First-principles data

the reaction Rh(MeCp)(chd)* → Rh(cyclo[CH2CHCHCHCHCH])(MeCp)* + H* on Rh(211) precovered with 7.9 NH per nm² (1.78 nm² cell, chd: 1,3-cyclohexadiene) was studied in harmonic transition-state theory on rev-vdW-DF2 (remark: this method missed its lab check on clean surfaces' barriers; the barrier may be too low, as DFT didn't follow the whole path; may be too fast, as any rise to the separated fragments isn't counted), where its log10 of the forward rate constant in s⁻¹ (200 °C) equals -8.0, its log10 of the forward rate constant in s⁻¹ (300 °C) equals -4.8, its log10 of the forward rate constant in s⁻¹ (400 °C) equals -2.6 and its log10 of the reaction probability per collision from the gas (300 °C, if the layer doesn't block it) equals -14.1. Within harmonic transition-state theory on r2SCAN+rVV10//rev-vdW-DF2, the reaction Mo(C6H6)2* + O* → Mo(cyclo[CCHCHCHCHCH])(C6H6)* + OH* on Mo(110) precovered with 9.1 O per nm² (1.75 nm² cell) (remark: the same calculation in rev-vdW-DF2 missed its lab check on clean surfaces' barriers; the barrier may be far too high, as the path may not begin at the reactant's lowest pose; may be too fast, as any rise to the separated fragments isn't counted) is found to have a log10 of the forward rate constant in s⁻¹ (200 °C, per site at unit coverages) of -4.5, a log10 of the forward rate constant in s⁻¹ (300 °C, per site at unit coverages) of -1.5 and a log10 of the forward rate constant in s⁻¹ (400 °C, per site at unit coverages) of 0.7. Within harmonic transition-state theory on r2SCAN+rVV10//rev-vdW-DF2, the reaction Ru(dmpd)2* → Ru(CH3C(CH)CHC(CH2)CH3)(dmpd)* + H* on Ru(0001) precovered with 5.0 H per nm² (1.59 nm² cell, dmpd: 2,4-dimethylpentadienyl) (remark: the same calculation in rev-vdW-DF2 missed its lab check on clean surfaces' barriers; the search may have missed a lower arrangement of the layer; may be too fast, as any rise to the separated fragments isn't counted) is found to have a log10 of the forward rate constant in s⁻¹ (200 °C) of 11.9, a log10 of the forward rate constant in s⁻¹ (300 °C) of 12.2 and a log10 of the forward rate constant in s⁻¹ (400 °C) of 12.3. Within harmonic transition-state theory on RPBE//rev-vdW-DF2, BF* → B* + F* on Ir(100) is found to have a log10 of the forward rate constant in s⁻¹ (200 °C) of -8.2, a log10 of the forward rate constant in s⁻¹ (300 °C) of -4.6, a log10 of the forward rate constant in s⁻¹ (400 °C) of -2.0 and a log10 of the backward rate constant in s⁻¹ (300 °C, per site at unit coverages) of 7.3.